Simulation summary

According to AM05, the (100) face of SrPd$_2$Si$_2$ in I4/mmm (film 10.7 angstroms in thickness) has a work function Φ of 3.38 eV.

At the r2SCAN+D3(BJ) level, a two-dimensional (2D) nanosheet of SbVS$_4$ in P2/m (3-layer) shows a work function Φ of 5.76 eV.